Computed values

| compound | case | functional | remark | lower estimate of log10 of the relative uptake rate, Cu(111) vs. SiOCH, at T = 150 °C | lower estimate of log10 of the relative uptake rate, Cu(111) vs. SiOCH, at T = 250 °C | lower estimate of log10 of the relative uptake rate, Cu(111) vs. SiOCH, at T = 350 °C | upper estimate of log10 of the uptake rate on Cu(111) relative to SiOCH at 150 °C | upper estimate of log10 of the uptake rate on Cu(111) relative to SiOCH at 250 °C | upper estimate of log10 of the uptake rate on Cu(111) relative to SiOCH at 350 °C |
|---|---|---|---|---|---|---|---|---|---|
| bare Cu(111) against SiOCH (modelled by methylated amorphous SiO2 with 2.8 Si-CH3 and 1.4 OH per nm²) | initial uptake of HfCl4 after the inhibitor butylphosphonic acid (100 Pa; a full layer wherever it stays), 10 Pa precursor partial pressure | transition-state theory on r2SCAN+rVV10 (no better than guessing on published processes) | this method missed its lab check on sticking probabilities; first steps on ideal surfaces, not a film's selectivity; one patch of a glass that a learned potential made; the limits are for a further step that takes 1 s or no time; the slab may have a lower form; this approach missed its lab check on selectivity; uptake on Cu(111) is rough | -15.8 | -16.0 | -16.1 | -8.9 | -7.9 | -7.2 |